Calculated properties

| Crystal | Space group | Functional | Magnetic moment [Bohr magnetons per atom] |
|---|---|---|---|
| ReZnSr₂O₆ | P2₁/c | r²SCAN | 0.1 |